DFT results

Within DFT-r2SCAN, a vacancy–silicon defect pair (V_Al–Si_Al) in AlN (aluminum nitride) (q = +1, point group C1) (remark: the ground state's spin is unsure) is found to have a bond length Si-N (the shortest at the defect) of 1.716 Å and a net spin moment of 3 μB. Within r2SCAN+rVV10, a surface Si atom (bonded to N and 2 Si, and to O of the adsorbate; 1.5 Å below the adsorbate-free surface's top heavy atom) beside reacted hexafluoroacetylacetone (enol) (inserted into a surface Si-Si bond) on Si(100)-(2×1) with every dimer capped by one NH2 and one H, the NH2 groups aligned on one side of the row (surface coverage 0.85 nm⁻²) (remark: other products may be lower) is found to have a bond length Si-N of 1.71 Å, a shortest bond length Si-Si of 2.35 Å, a longest bond length Si-Si of 2.37 Å and a bond length Si-O (to the adsorbate) of 1.69 Å.